Simulation summary

r2SCAN+U run on monoclinic Cu3MnO6 [P2_1/c] finished: manganese electric field gradient (Vzz) = 4.99 ×10²¹ V/m², manganese electric field gradient (EFG) asymmetry parameter = 0.95, absolute value of eQV_zz/h at the manganese nucleus = 39.8 MHz, position of the highest-frequency peak in the manganese NQR spectrum = 10.6 MHz
DFT-r2SCAN run on CuAu3Ga2 [Pmmn] finished: copper electric field gradient (Vzz) = -2.14 ×10²¹ V/m², copper electric field gradient (EFG) asymmetry parameter = 0.17, absolute value of eQV_zz/h at the copper nucleus = 11.4 MHz, position of the highest-frequency peak in the copper NQR spectrum = 5.73 MHz, gallium electric field gradient (Vzz) = -6.64 ×10²¹ V/m², gallium electric field gradient (EFG) asymmetry parameter = 0.02
DFT-r2SCAN run on hexagonal ScMn6As4 [P-6m2] finished: scandium electric field gradient (Vzz) = -0.43 ×10²¹ V/m², scandium electric field gradient (EFG) asymmetry parameter = 0.70, absolute value of eQV_zz/h at the scandium nucleus = 2.30 MHz, position of the highest-frequency peak in the scandium NQR spectrum = 0.467 MHz
DFT-r2SCAN run on Zr2Ir3Pt3 [Pmmm] finished: zirconium electric field gradient (Vzz) = 0.86 ×10²¹ V/m², zirconium electric field gradient (EFG) asymmetry parameter = 0.84, absolute value of eQV_zz/h at the zirconium nucleus = 3.66 MHz, position of the highest-frequency peak in the zirconium NQR spectrum = 0.994 MHz
r2SCAN+rVV10 run on triclinic NpCl2F5 [P-1] finished: chlorine electric field gradient (Vzz) = 53.8 ×10²¹ V/m², chlorine electric field gradient (EFG) asymmetry parameter = 0.07, absolute value of eQV_zz/h at the chlorine nucleus = 106 MHz, position of the highest-frequency peak in the chlorine NQR spectrum = 53.1 MHz
DFT-r2SCAN run on orthorhombic YCuSn [Pnma] finished: tin electric field gradient (Vzz) = 6.00 ×10²¹ V/m², tin electric field gradient (EFG) asymmetry parameter = 0.26
DFT-r2SCAN run on tetragonal HfCoRu2B [P4/mmm] finished: hafnium electric field gradient (Vzz) = -6.70 ×10²¹ V/m², hafnium electric field gradient (EFG) asymmetry parameter = 0.00, absolute value of eQV_zz/h at the hafnium nucleus = 546 MHz, position of the highest-frequency peak in the hafnium NQR spectrum = 117 MHz, cobalt electric field gradient (Vzz) = -4.27 ×10²¹ V/m², cobalt electric field gradient (EFG) asymmetry parameter = 0.00
DFT-r2SCAN run on tetragonal RbAcNb2O7 [P4/mmm] finished: rubidium electric field gradient (Vzz) = 1.83 ×10²¹ V/m², rubidium electric field gradient (EFG) asymmetry parameter = 0.00, absolute value of eQV_zz/h at the rubidium nucleus = 5.90 MHz, position of the highest-frequency peak in the rubidium NQR spectrum = 2.95 MHz, actinium electric field gradient (Vzz) = 9.69 ×10²¹ V/m², actinium electric field gradient (EFG) asymmetry parameter = 0.00
DFT-r2SCAN run on tetragonal Mg4In4Sn5 [I4/m] finished: magnesium electric field gradient (Vzz) = 0.22 ×10²¹ V/m², magnesium electric field gradient (EFG) asymmetry parameter = 0.56, absolute value of eQV_zz/h at the magnesium nucleus = 1.07 MHz, position of the highest-frequency peak in the magnesium NQR spectrum = 0.305 MHz, indium electric field gradient (Vzz) = 1.77 ×10²¹ V/m², indium electric field gradient (EFG) asymmetry parameter = 0.08
r2SCAN+rVV10 run on rhombohedral TlTmSe2 [R-3m] finished: thallium electric field gradient (Vzz) = -6.84 ×10²¹ V/m², thallium electric field gradient (EFG) asymmetry parameter = 0.00, selenium electric field gradient (Vzz) = 2.71 ×10²¹ V/m², selenium electric field gradient (EFG) asymmetry parameter = 0.00
r2SCAN+rVV10 run on monoclinic C8H2Cl5N [P2_1/m] finished: nitrogen electric field gradient (Vzz) = -7.81 ×10²¹ V/m², nitrogen electric field gradient (EFG) asymmetry parameter = 0.36, absolute value of eQV_zz/h at the nitrogen nucleus = 3.86 MHz, position of the highest-frequency peak in the nitrogen NQR spectrum = 3.25 MHz
r2SCAN+rVV10 run on SrNbP [P4/nmm] finished: strontium electric field gradient (Vzz) = -4.19 ×10²¹ V/m², strontium electric field gradient (EFG) asymmetry parameter = 0.00, absolute value of eQV_zz/h at the strontium nucleus = 30.9 MHz, position of the highest-frequency peak in the strontium NQR spectrum = 5.15 MHz, niobium electric field gradient (Vzz) = 3.15 ×10²¹ V/m², niobium electric field gradient (EFG) asymmetry parameter = 0.00
r2SCAN+rVV10 run on Na2MnSnS4 [C2] finished: manganese electric field gradient (Vzz) = 5.03 ×10²¹ V/m², manganese electric field gradient (EFG) asymmetry parameter = 0.83, absolute value of eQV_zz/h at the manganese nucleus = 40.1 MHz, position of the highest-frequency peak in the manganese NQR spectrum = 10.9 MHz, tin electric field gradient (Vzz) = 7.44 ×10²¹ V/m², tin electric field gradient (EFG) asymmetry parameter = 0.57
r2SCAN+rVV10 run on rhombohedral Pb3EuI8 [R-3m] finished: europium electric field gradient (Vzz) = 0.49 ×10²¹ V/m², europium electric field gradient (EFG) asymmetry parameter = 0.00, absolute value of eQV_zz/h at the europium nucleus = 10.8 MHz, position of the highest-frequency peak in the europium NQR spectrum = 3.23 MHz
DFT-r2SCAN run on orthorhombic SrAu3In3 [Pmmn] finished: strontium electric field gradient (Vzz) = -1.38 ×10²¹ V/m², strontium electric field gradient (EFG) asymmetry parameter = 0.34, absolute value of eQV_zz/h at the strontium nucleus = 10.2 MHz, position of the highest-frequency peak in the strontium NQR spectrum = 1.68 MHz
r2SCAN+U run on monoclinic CsCo2P6O18 [C2/m] finished: cesium electric field gradient (Vzz) = 7.99 ×10²¹ V/m², cesium electric field gradient (EFG) asymmetry parameter = 0.19, absolute value of eQV_zz/h at the cesium nucleus = 0.663 MHz, position of the highest-frequency peak in the cesium NQR spectrum = 0.141 MHz, cobalt electric field gradient (Vzz) = 10.9 ×10²¹ V/m², cobalt electric field gradient (EFG) asymmetry parameter = 0.92